Calculated properties

## GeSi5 in P21/m, (001) surface, 9.5 Å film, hydrogen-capped
PET-OMat-S (machine-learned potential) results
γ (relative to bulk and molecular H<sub>2</sub>): 0.069 J/m2

## SnGe2 in I41/amd, (101) surface, 8.2 Å film, hydrogen-capped
DFT-r2SCAN results
γ (relative to bulk and molecular H<sub>2</sub>): 0.362 J/m2

## ordered Sn<sub>0.5</sub>Ge<sub>0.5</sub>(10-11) surface in P6<sub>3</sub>/mmc, hexagonal, 10.9 Å layer with hydrogen surface passivation
DFT-r2SCAN results
γ (relative to bulk and molecular H<sub>2</sub>): 0.417 J/m2

## SnGe3 in C2, (100) surface, 16.7 Å film, hydrogen-capped
DFT-HSE06 results
remark: doubtful: it includes the strain energy of another functional's geometry
γ (relative to bulk and molecular H<sub>2</sub>): 0.325 J/m2

## Si<sub>3</sub>Ge<sub>2</sub>Sn(1 0 0) surface in I-4m2, tetragonal, 6.0 Å layer with hydrogen surface passivation
DFT-PBEsol results
γ (relative to bulk and molecular H<sub>2</sub>): 0.242 J/m2

## Ge(1 0 1) surface in P4<sub>2</sub>/mnm, tetragonal, 9.7 Å layer with hydrogen surface passivation
DFT-r2SCAN results
γ (relative to bulk and molecular H<sub>2</sub>): 0.262 J/m2

## ordered Si<sub>0.5</sub>Sn<sub>0.5</sub>(0 0 1) surface in I2<sub>1</sub>3, cubic, 3.6 Å layer with hydrogen surface passivation
DFT (LDA) results
remark: doubtful: it includes the strain energy of another functional's geometry
γ (relative to bulk and molecular H<sub>2</sub>): 0.009 J/m2

## ordered Sn<sub>0.5</sub>Ge<sub>0.25</sub>Si<sub>0.25</sub>(10-10) surface in P-3m1, trigonal, 11.0 Å layer with hydrogen surface passivation
DFT-HSE06 results
remark: doubtful: it includes the strain energy of another functional's geometry
γ (relative to bulk and molecular H<sub>2</sub>): 0.040 J/m2

## diamond cubic Si(3 1 1) surface in Fd-3m, cubic, 13.1 Å layer with hydrogen surface passivation
N12 results
γ (relative to bulk and molecular H<sub>2</sub>): 0.502 J/m2

## ordered Ge<sub>0.25</sub>Si<sub>0.75</sub>(0 0 1) surface in Pmmn, orthorhombic, 21.9 Å layer with hydrogen surface passivation
DFT (LDA) results
remark: doubtful: the cell isn't fully relaxed
γ (relative to bulk and molecular H<sub>2</sub>): 0.461 J/m2

## Ge<sub>2</sub>Si(0 0 1) surface in P2/m, monoclinic, 9.7 Å layer with hydrogen surface passivation
DFT-r2SCAN results
γ (relative to bulk and molecular H<sub>2</sub>): 0.280 J/m2

## SnGe<sub>4</sub>Si(0 1 0) surface in Cm, monoclinic, 8.2 Å layer with hydrogen surface passivation
DFT-PBEsol results
γ (relative to bulk and molecular H<sub>2</sub>): 0.303 J/m2

## ordered Ge<sub>0.8</sub>Si<sub>0.2</sub>(1 0 0) surface in C2/m, monoclinic, 5.7 Å layer with hydrogen surface passivation
DFT-r2SCAN results
γ (relative to bulk and molecular H<sub>2</sub>): 0.456 J/m2

## SnGeSi<sub>4</sub>(1 0 0) surface in I-4m2, tetragonal, 6.0 Å layer with hydrogen surface passivation
DFT-PBEsol results
γ (relative to bulk and molecular H<sub>2</sub>): 0.215 J/m2

## SnSiGe2 in Imm2, (110) surface, 11.8 Å film, hydrogen-capped
DFT-HSE06 results
remark: doubtful: it includes the strain energy of another functional's geometry
γ (relative to bulk and molecular H<sub>2</sub>): 0.264 J/m2

## SnGe4C in I-4m2, (100) surface, 3.8 Å film, hydrogen-capped
DFT-HSE06 results
remark: doubtful: it includes the strain energy of another functional's geometry
γ (relative to bulk and molecular H<sub>2</sub>): -0.127 J/m2

## Sn3Ge2Si in I-4m2, (100) surface, 8.6 Å film, hydrogen-capped
DFT-r2SCAN results
γ (relative to bulk and molecular H<sub>2</sub>): 0.392 J/m2

## Ge2Si3 in C2/c, (110) surface, 9.4 Å film, hydrogen-capped
DFT-PBEsol results
γ (relative to bulk and molecular H<sub>2</sub>): 0.310 J/m2

## SnGe2Si2 in C2/m, (100) surface, 10.1 Å film, hydrogen-capped
N12 results
remark: doubtful: it includes the strain energy of another functional's geometry
γ (relative to bulk and molecular H<sub>2</sub>): 0.392 J/m2

## SnSi2Ge3 in Cmc21, (110) surface, 7.9 Å film, hydrogen-capped
DFT (LDA) results
remark: doubtful: it includes the strain energy of another functional's geometry
γ (relative to bulk and molecular H<sub>2</sub>): 0.073 J/m2

## SnGe<sub>5</sub>(0 1 0) surface in P2<sub>1</sub>/m, monoclinic, 4.1 Å layer with hydrogen surface passivation
vdW-DF2 results
remark: doubtful: it includes the strain energy of another functional's geometry
γ (relative to bulk and molecular H<sub>2</sub>): 0.427 J/m2

## Ge<sub>5</sub>Si(0 1 0) surface in P2<sub>1</sub>/m, monoclinic, 8.0 Å layer with hydrogen surface passivation
r²SCAN+SOC results
γ (relative to bulk and molecular H<sub>2</sub>): 0.290 J/m2